Calculated properties

extra O atom at an interstitial site near the amorphous SiO$_2$/amorphous InGaZnO$_4$ interface, site 6.2 Å into a-InGaZnO$_4$ as measured from interface 2, bonding partners 1 In + 1 O + 1 Zn and 2 Ga + 1 In + 1 Zn in charge states +2 and -2, respectively by HSE06 (remark: one site in one model; a metastable level; the glass itself may hold the carrier; the defect moves or rebonds away from this site; this method missed its lab check) → (0/-1) charge transition level above the a-InGaZnO$_4$ VBM 2.44 eV, E$_C$ − E$_t$ (0/-1, a-InGaZnO$_4$) 0.19 eV, (0/-1) charge transition level above the a-SiO$_2$ VBM 3.62 eV, E$_C$ − E$_t$ (0/-1, a-SiO$_2$) 3.85 eV